Calculated properties

## rhombohedral Cs4CdNi3F12 (cesium cadmium nickel fluoride) (R-3m)
r2SCAN+U results
gap slope with pressure: 39.2 meV/GPa
computed gap slope with log volume: -2.11 eV
computed least direct gap slope with log volume: -2.27 eV
log moment slope with log volume: -0.01
hydrostatic bulk modulus: 53.8 GPa

## Sc4FeIr (C2/c)
r2SCAN results
states at Fermi level with spin-orbit coupling: 0.77 per eV per atom
cohesive energy with spin-orbit coupling: 4.87 eV/atom